Calculated properties

otherwise clean GaAs(001)-c(4×4)α, reaction AsH3(g) + CH3* → AsH2* + CH4(g) (exchange with a surface group; the molecule's H atom bonds to the surface group's C atom, and the rest of the molecule stays on the surface) at a surface Ga atom, a neighbouring As bears H, the dimer is the middle one of its block, 1.28 nm² cell | RPBE//r2SCAN+rVV10 (remark: not checked against measurements) | surface reaction barrier from the adsorbed reactant, E_act: 1.42 eV | transition-state energy relative to the separated reactants: 1.40 eV | barrier for the back reaction of the adsorbed products: 1.35 eV
bare Mo(110) surface, reaction Cl* + H* → HCl (ligand's removal by adsorbed hydrogen; following HCl → Cl* + H*), 1.12 nm² slab cell | rev-vdW-DF2//r2SCAN+rVV10 (remark: not checked against measurements; no saddle was found) | activation energy Ea: 2.84 eV
OH-covered a-HfO2 with 6.7 OH nm⁻², reaction O-H* + HfCl4 → O-HfCl3* + HCl (first ligand exchange), 1.19 nm² slab cell | RPBE//r2SCAN+rVV10 (remark: r2SCAN+rVV10 missed its lab check on barriers; one patch of a glass that a learned potential made) | surface reaction barrier from the adsorbed reactant, E_act: 0.94 eV | transition-state energy relative to the separated reactants: -0.01 eV | barrier for the back reaction of the adsorbed products: 0.29 eV | overall reaction barrier, maximum energy rise from any state to a subsequent state, including product desorption: 0.94 eV
chlorinated rutile TiO2(110) surface with 2.6 terminal and 2.6 bridging Cl atoms per nm², etch step *TiCl2 + HCl(g) → *TiCl2-Cl + H (on 1 O) (HCl splitting its H-Cl bond), site containing one Ti center with initial ligands O (1.83, 1.84, 1.96, 2.01 Å) and Cl (2.47, 2.50 Å), 1.15 nm² slab cell | ωB97M-V//r2SCAN+rVV10 (remark: not checked against measurements; a higher saddle may lie on the way; includes the strain of a crowded layer; sensitive to the slab's thickness; the saddle covers only a later part of the step) | forward activation barrier starting from the adsorbed reactant: 1.35 eV | transition-state energy relative to the separated reactants: 0.78 eV | effective barrier, defined as the largest rise from any state to a later state: 1.35 eV
p(2×2) asymmetric-dimer reconstruction of bare Si(100), etch step NF3(g) → F (on 1 Si) + NF2 (on 1 Si) (NF3 breaking its N-F bond), lateral cell area of 1.18 nm² | RPBE//r2SCAN+rVV10 (remark: not checked against measurements) | forward activation barrier starting from the adsorbed reactant: 0.11 eV | transition-state energy relative to the separated reactants: 0.38 eV | activation energy of the reverse reaction: 4.30 eV | effective barrier, defined as the largest rise from any state to a later state: 0.38 eV
bare TiN(100), reaction Ru(EtCp)2 → C14H17Ru* + H* (by C-H scission, on the surface's metal atoms; Ru(EtCp)2 = bis(ethylcyclopentadienyl)ruthenium) at a full inhibitor layer of 1,3-dimethylimidazol-2-ylidene (bound by IMe → C5H7N2* + ½ H2; 3.4 per nm²), 1.78 nm² cell | r2SCAN+rVV10 (remark: not checked against measurements; its electronic state is in doubt) | ETS − EIS, with the adsorbed state as initial state (IS): 2.09 eV
dried amorphous SiO2 surface exposing strained Si sites (free OH density 1.4 nm⁻²), reaction Mo(CO)6 → Mo(CO)5* + CO, lateral cell area: 1.45 nm² | HSE06-D3(BJ)//r2SCAN+rVV10 (remark: r2SCAN+rVV10 missed its lab check on barriers; one patch of a glass that a learned potential made; the slab has a lower form) | ETS − EIS, with the adsorbed state as initial state (IS): 1.30 eV | transition-state energy relative to the separated reactants: 0.53 eV
bare Cu(111) surface, reaction [C4H9O3P]H* + MoCl5 → [C4H9O3P]MoCl4* + HCl at a full inhibitor layer of butylphosphonic acid (bound by BuPO3H2 → PC4H10O3* + ½ H2; 5.4 per nm²), lateral cell area: 1.48 nm² | r2SCAN+rVV10 (remark: not checked against measurements; from a constrained structure, not a true saddle; the adsorbed precursor is ionized, so this holds only at about one per cell) | ETS − EIS, with the adsorbed state as initial state (IS): 3.50 eV
Si0.5Ge0.5(100)-(2×1):H (1 H per dimer atom), reaction Ru(tmm)(CO)3 → Ru(tmm)(CO)2* + CO (Ru(tmm)(CO)3 = tricarbonyl(trimethylenemethane)ruthenium), lateral cell area: 1.22 nm² | rev-vdW-DF2//r2SCAN+rVV10 (remark: r2SCAN+rVV10 missed its lab check on barriers; one random arrangement of the alloy) | ETS − EIS, with the adsorbed state as initial state (IS): 1.66 eV | transition-state energy relative to the separated reactants: 1.28 eV
non-crystalline SiCN hydrogenated to 39 at.% H (cell formula Si36N22C28H54), reaction Si-H + HCl → Si-Cl + H2 of one molecule with one Si-H bond, at the bond with the lowest TS energy found | r2SCAN+rVV10 (remark: barely checked against measurements; the glass is a bond-switching model; probably about 0.2 eV too low, to judge by coupled cluster on molecules) | ΔE‡ relative to the molecule's lowest minimum beside the bond: 0.27 eV
pristine C54-TiSi2(001), reaction BuSH → C4H9S* + H* (by C-H scission; BuSH = butanethiol), lateral cell area: 1.57 nm² | optB88-vdW//r2SCAN+rVV10 (remark: r2SCAN+rVV10 missed its lab check on barriers; other bonds change too; the slab has a lower form) | ETS − EIS, with the adsorbed state as initial state (IS): 1.07 eV | transition-state energy relative to the separated reactants: -0.36 eV
otherwise clean InP(110), reaction C2H5* → H* + C2H4(g) (β-hydride elimination; the group's β H atom goes to a surface P atom that is bonded to its site) at two bonded surface atoms (In-C2H5 and bare P), 1.47 nm² cell | HSE06-D3(BJ)//r2SCAN+rVV10 (remark: not checked against measurements; the reference surface relaxed to a lower form) | activation energy Ea: 1.09 eV | barrier for the back reaction of the adsorbed products: 0.55 eV
amorphous Ta2O5 film surface with an areal OH density of 4.7/nm², reaction O-H* + MoO2(acac)2 → O-MoO(OH)(acac)2* (MoO2(acac)2 = bis(acetylacetonato)dioxomolybdenum), lateral cell area: 1.27 nm² | rev-vdW-DF2//r2SCAN+rVV10 (remark: r2SCAN+rVV10 missed its lab check on barriers; one patch of a glass that a learned potential made; the slab has a lower form) | ETS − EIS, with the adsorbed state as initial state (IS): 0.97 eV | transition-state energy relative to the separated reactants: -0.68 eV
otherwise H-passivated 4H-SiC(0001) surface with bilayer-high steps, reaction C2H2(g) → C2H2* (addition to dangling bonds; one C atom bonds to the bare site) at a bare C atom at a step's edge, neighbouring C capped by H, 2.62 nm² simulation cell | ωB97M-V//r2SCAN+rVV10 (remark: r2SCAN+rVV10 missed its lab check on barriers) | surface reaction barrier from the adsorbed reactant, E_act: 0.45 eV | transition-state energy relative to the separated reactants: 0.21 eV | activation energy of the reverse reaction: 1.10 eV | energetic span of the reaction path (largest rise from any state to a later one): 0.45 eV
AlN(0001), with NH2 on three in four of the top Al atoms and NH3 on the rest, reaction N-H* + HfCp(OMe)3 → N-Hf(C5H5)(OMe)2* + MeOH (HfCp(OMe)3 = (cyclopentadienyl)trimethoxohafnium), 1.00 nm² cell | rev-vdW-DF2//r2SCAN+rVV10 (remark: r2SCAN+rVV10 missed its lab check on barriers; a lower path may exist; the polar slab has an unscreened field) | ETS − EIS, with the adsorbed state as initial state (IS): 1.39 eV | transition-state energy relative to the separated reactants: 0.74 eV
slab of GaN(10-10) with one NH2 adsorbed at each top-layer Ga site and one H at each top-layer N site, etch step *NH + HCl(g) → Cl (on 1 Ga) + *NH-H (HCl splitting its H-Cl bond), periodic slab with a lateral area of 0.99 nm² | HSE06-D3(BJ)//r2SCAN+rVV10 (remark: not checked against measurements; a barrierless path may exist; a higher saddle may lie on the way; the saddle covers only a later part of the step) | activation energy relative to the start of the reaction path: 0.38 eV | transition-state energy relative to the separated reactants: 1.06 eV | overall Ea (max. rise from any state to a later state): 1.06 eV
otherwise hydrogen-covered germanium (001)-(2×1) surface, reaction H* + Cl* → HCl(g) (recombinative desorption) at the two atoms of one dimer (Ge-H and Sn-Cl), 2.56 nm² slab cell | RPBE//r2SCAN+rVV10 (remark: r2SCAN+rVV10 missed its lab check on barriers) | activation energy Ea: 1.47 eV | barrier for the back reaction of the adsorbed products: 0.13 eV | overall reaction barrier, maximum energy rise from any state to a subsequent state, including product desorption: 1.47 eV
amorphous WO3 slab with a surface OH density of 4.1 per nm², modeling the native oxide on tungsten, reaction MoCl5 → MoCl4* + Cl* at a full inhibitor layer of bis(dimethylamino)dimethylsilane (bound by SiMe2(NMe2)2 + 2 H* → SiC4H13N* + C2H7N; 2.0 per nm²), lateral cell area: 1.46 nm² | HSE06-D3(BJ)//r2SCAN+rVV10 (remark: not checked against measurements; from a constrained structure, not a true saddle; one patch of a glass that a learned potential made; the reference layer relaxed to a lower form) | ETS − EIS, with the adsorbed state as initial state (IS): 0.40 eV
bare W(110) surface, reaction [C4H10O3Si]H* + MoCl5 → [C4H10O3Si]MoCl4* + HCl at a full inhibitor layer of butyltrihydroxysilane (bound by Si(nBu)(OH)3 → SiC4H11O3* + ½ H2; 5.4 per nm²), lateral cell area: 1.48 nm² | r2SCAN+rVV10 (remark: not checked against measurements; from a constrained structure, not a true saddle; the adsorbed precursor is ionized, so this holds only at about one per cell) | ETS − EIS, with the adsorbed state as initial state (IS): 2.34 eV
amorphous Al2O3 film surface with an areal OH density of 7.2/nm², reaction O-H* + Hf(MeCp)2Me2 → O-Hf(MeCp)2Me* + CH4 (Hf(MeCp)2Me2 = dimethylbis(methylcyclopentadienyl)hafnium), lateral cell area: 2.22 nm² | ωB97M-V//r2SCAN+rVV10 (remark: r2SCAN+rVV10 missed its lab check on barriers; includes a surface proton's move; one patch of a glass that a learned potential made; the slab has a lower form) | ETS − EIS, with the adsorbed state as initial state (IS): 0.43 eV
Nb(110) with 0.8×10¹⁴ cm⁻² Cl adsorbed on the terrace, etch step *NbOCl2 + *Cl → NbOCl3(g) (the Nb is an adatom, and takes Cl from the terrace), lateral cell area of 1.23 nm² | RPBE//r2SCAN+rVV10 (remark: not checked against measurements; a higher saddle may lie on the way) | energy barrier: 0.59 eV | ETS − E_products(ads): 0.18 eV | overall activation energy with desorption included, taken as the largest climb from any state to a later one: 3.06 eV
bare (-111) surface of monoclinic ZrO2, etch step CF3I(g) → CF3 (on 1 O and 1 Zr) + I (on 2 Zr) (CF3I breaking its C-I bond), periodic slab with a lateral area of 1.33 nm² | RPBE//r2SCAN+rVV10 (remark: not checked against measurements) | E(TS) − E(adsorbed reactants): 2.02 eV | transition-state energy relative to the separated reactants: 2.32 eV | reverse barrier height: 3.70 eV | overall Ea (max. rise from any state to a later state): 2.32 eV
amorphous-phase Hf2Si2O5N2, reaction Hf-N + NH3 → Hf-NH2 + H-N of one molecule with one Hf-N bond, one representative site, d(Hf–N) = 2.33 Å, attacked Hf bound to 6 O + 1 N, leaving N to 1 Si + 3 Hf, ∠Hf–N–X = 90°, 101°, 114° | PBE0-D3(BJ) on r2SCAN+rVV10 geometries (remark: barely checked against measurements; a learned potential made the glass; other bonds change too; probably about 0.2 eV too low, to judge by coupled cluster on molecules; the search is unsure in glasses with a metal; includes the molecule's move from another atom, where it may react more easily) | ΔE‡ relative to the molecule's lowest minimum beside the bond: 1.16 eV
a-Si3N4 with 4.3 NH2/nm² and 4.3 NH/nm², reaction N-H* + MoCp2H2 → N-MoH2(C5H5)* + CpH (MoCp2H2 = bis(cyclopentadienyl)dihydridomolybdenum), lateral cell area: 1.16 nm² | optB88-vdW//r2SCAN+rVV10 (remark: r2SCAN+rVV10 missed its lab check on barriers; its edge-sharing tetrahedra may be unusually reactive; one patch of a glass that a learned potential made; the slab has a lower form) | ETS − EIS, with the adsorbed state as initial state (IS): 2.08 eV | transition-state energy relative to the separated reactants: 1.12 eV
OH-covered a-InGaZnO4 with 6.9 OH nm⁻², reaction O-AlEt2* + H2O → O-AlEt(OH)* + C2H6 (co-reactant's ligand exchange; following O-H* + AlEt3 → O-AlEt2* + C2H6; the grafted Al is bonded to one O and one OH of the surface), 1.16 nm² slab cell | rev-vdW-DF2//r2SCAN+rVV10 (remark: r2SCAN+rVV10 missed its lab check on barriers; one patch of a glass that a learned potential made; the reference surface relaxed to a lower form) | surface reaction barrier from the adsorbed reactant, E_act: 0.71 eV | transition-state energy relative to the separated reactants: 0.02 eV | barrier for the back reaction of the adsorbed products: 1.03 eV
otherwise clean (2×4)-reconstructed (001) surface of GaP with mixed dimers, reaction CH3* + H* → CH4(g) (recombinative desorption) at the two atoms of one dimer (Ga-CH3 and P-H), 2.36 nm² slab cell | RPBE//r2SCAN+rVV10 (remark: r2SCAN+rVV10 missed its lab check on barriers; a higher saddle may lie on the way; the surface rearranged as it relaxed) | activation energy Ea: 1.60 eV | barrier for the back reaction of the adsorbed products: 1.73 eV
H-terminated Si(001)-(2×1) apart from the reaction site, with one Sb atom in the nearest equivalent top-layer site not bonded to the reaction site, reaction Si2H6(g) → SiH3* + SiH3* (dissociative adsorption) at the two atoms of one dimer (bare Si and bare Si), bare Sb (no H), cell area 2.36 nm² | rev-vdW-DF2//r2SCAN+rVV10 (remark: r2SCAN+rVV10 missed its lab check on barriers) | surface reaction barrier from the adsorbed reactant, E_act: 0.52 eV | transition-state energy relative to the separated reactants: 0.07 eV | activation energy of the reverse reaction: 2.58 eV | energetic span of the reaction path (largest rise from any state to a later one): 0.52 eV
bare tetragonal SrTiO3(001), SrO-ended, etch step CF4(g) → CF3 (on 1 O and 1 Sr) + F (on 4 Sr and 1 Ti) (CF4 breaking its C-F bond), 1.21 nm² cell | ωB97M-V//r2SCAN+rVV10 (remark: not checked against measurements) | forward activation barrier starting from the adsorbed reactant: 1.70 eV | transition-state energy relative to the separated reactants: 1.42 eV | activation energy of the reverse reaction: 4.77 eV | effective barrier, defined as the largest rise from any state to a later state: 1.70 eV
amorphous silicon oxycarbide with 9% C and no H (modelled as Si42C10O64), reaction Si-O + HF → Si-F + H-O of one molecule with one Si-O bond, at the bond with the lowest transition state found | r2SCAN on r2SCAN+rVV10 geometries (remark: barely checked against measurements; the glass is a bond-switching model; probably about 0.2 eV too low, to judge by coupled cluster on molecules) | ΔE‡ relative to the molecule's lowest minimum beside the bond: 0.39 eV
bare Ge(001)-2×1 surface, reaction Si2H6(g) → Si2H5* + H* (dissociative adsorption; Si2H5 goes to the Ge atom and H to the Ga atom) at the two atoms of one dimer (bare Ge and bare Ga), 2.56 nm² slab cell | r2SCAN+rVV10 (remark: this method missed its lab check on barriers) | surface reaction barrier from the adsorbed reactant, E_act: 0.68 eV | transition-state energy relative to the separated reactants: 0.12 eV | activation energy of the reverse reaction: 1.31 eV | energetic span of the reaction path (largest rise from any state to a later one): 0.68 eV
otherwise H-covered diamond(001)-2×1, reaction Cl* + H* → HCl(g) (recombinative desorption) at the two atoms of one dimer (C-Cl and C-H), 1.01 nm² slab cell | rev-vdW-DF2//r2SCAN+rVV10 (remark: r2SCAN+rVV10 missed its lab check on barriers; the products lie above the transition state; the saddle covers only part of the step) | activation energy Ea: 2.54 eV | overall reaction barrier, maximum energy rise from any state to a subsequent state, including product desorption: 3.03 eV
bare Ru(0001) surface, reaction Ta(NMe2)5 → Ta(NMe2)4* + NMe2* (dissociative adsorption), 1.01 nm² slab cell | RPBE//r2SCAN+rVV10 (remark: r2SCAN+rVV10 missed its lab check on barriers; crowded by its periodic images) | surface reaction barrier from the adsorbed reactant, E_act: 0.35 eV | transition-state energy relative to the separated reactants: 2.87 eV | energetic span of the reaction path (largest rise from any state to a later one): 2.87 eV